With PET-MAD, by classical dynamics, we obtain for scrutinyite-type tin dioxide (element: O, temperature: 1200, vacancies: 2) (remark: an upper limit) a log₁₀ D*(O) (value or upper bound, 1200 K, 2% O vacancies, uMLIP MD) of -8.29 cm²/s and a log₁₀ σ_O (ionic, 1200 K, 2% of O sites vacant, universal-potential MD, value or upper limit) of -2.77 S/cm.